Computed values

r2SCAN predicts that amorphous SiO2/HfO2 with a mixed-oxide dipole layer (50% Nd, 50% Ta) (remark: a learned potential made the glass) has a threshold-voltage change (ΔV_TH) of -0.297 V, an added thickness of 2.94 angstrom and an energy per cation with respect to the bulk crystalline oxide of -0.227 eV.
r2SCAN gives a-SiO2/a-HfO2 (Tb oxide layer) (remark: a learned potential made the glass) a threshold-voltage change (ΔV_TH) of -0.387 V, an added thickness of 2.63 angstrom and an energy per cation with respect to the bulk crystalline oxide of -0.078 eV.